Calculated properties

[PBEsol on HSE06 geometries] ordered Hf0.5Zr0.5O2 [Pc], native O interstitial adjacent to Si on the Hf site (O(i)–Si(Hf)), polar orthorhombic phase, Hf and Zr in alternate (001) planes, charge -1, spin 1/2, about C1 symmetry, nucleus: O with 1 O at 1.98 Å, 1 Hf at 2.04 Å and 2 Zr at 2.16 to 2.20 Å, 1.98 Å from the atom with the most spin (remark: this charge is never the stable one): ¹⁷O Fermi contact term = -41.2 MHz, ¹⁷O dipolar hyperfine coupling T (A∥ = a_iso + 2T) = -67.4 MHz, C_Q(¹⁷O) = -5.61 MHz, spin-up minus spin-down electron count in the atom's Voronoi cell = 0.422 electrons
[r2SCAN on HSE06 geometries] θ-alumina [C2/m], Mg on the Al site adjacent to Mg on the Al site (Mg(Al)–Mg(Al)), charge 0, spin 1, on the Al site with 6 O at a mean 1.93 Å and the Al site with 6 O at a mean 1.93 Å, about Ci symmetry, nucleus: O with 3 Al at 1.76 to 1.89 Å, 2.95 Å from the atom with the most spin, mean of 2 alike (remark: in a test radical the isotropic part was over 25% off the all-electron value): ¹⁷O Fermi contact term = -3.65 MHz, ¹⁷O dipolar hyperfine coupling T (A∥ = a_iso + 2T) = -3.65 MHz
[DFT-HSE06] monoclinic zirconia, Sc on the Zr site adjacent to Ge on the Zr site (Sc(Zr)–Ge(Zr)), charge 0, spin 1/2, about C1 symmetry, nucleus: O with 3 Zr at 2.11 to 2.17 Å and 1 O at 2.16 Å, 2.16 Å from the atom with the most spin (remark: a lower, rearranged state exists): ¹⁷O Fermi contact term = -69.2 MHz, ¹⁷O dipolar hyperfine coupling T (A∥ = a_iso + 2T) = -69.5 MHz, C_Q(¹⁷O) = -5.90 MHz, electric field gradient asymmetry parameter = 0.22, spin-up minus spin-down electron count in the atom's Voronoi cell = 0.422 electrons, atomic s spin population ρ_s (PAW sphere) = 0.011 electrons
[DD-PBE0 on HSE06 geometries] monoclinic hafnium oxide, Nb on the Hf site adjacent to C on the O site (Nb(Hf)–C(O)), charge -2, spin 1/2, on the O site with 4 Hf at a mean 2.20 Å, about C1 symmetry, nucleus: O with 2 Hf at 2.03 to 2.09 Å and 1 Nb at 2.10 Å, 2.1 Å from the atom with the most spin: ¹⁷O Fermi contact term = 3.55 MHz, ¹⁷O dipolar hyperfine coupling T (A∥ = a_iso + 2T) = -3.06 MHz, spin-up minus spin-down electron count in the atom's Voronoi cell = 0.039 electrons
[DD-PBE0 on HSE06 geometries] beta-Ga2O3 [C2/m], Cl on O's site next to Fe on Ga's site, charge +1, spin 5/2, on the O site with 3 Ga at a mean 1.91 Å and the Ga site with 6 O at a mean 2.00 Å, about C1 symmetry, nucleus: O with 2 Ga at 1.84 to 1.95 Å and 1 Fe at 1.95 Å, 1.95 Å from the atom with the most spin: ¹⁷O Fermi contact term = -14.7 MHz, ¹⁷O dipolar hyperfine coupling T (A∥ = a_iso + 2T) = -2.75 MHz, C_Q(¹⁷O) = 4.51 MHz, spin-up minus spin-down electron count in the atom's Voronoi cell = 0.145 electrons
[r2SCAN on HSE06 geometries] alpha-quartz SiO2 [P3221], Zr on Si's site next to interstitial Li, charge 0, spin 1/2, about C2 symmetry, nucleus: O with 2 Si at 1.60 to 1.62 Å, 3.86 Å from the atom with the most spin, mean of 2 alike (remark: in a test radical the isotropic part was over 25% off the all-electron value): ¹⁷O Fermi contact term = -3.11 MHz, ¹⁷O dipolar hyperfine coupling T (A∥ = a_iso + 2T) = -0.21 MHz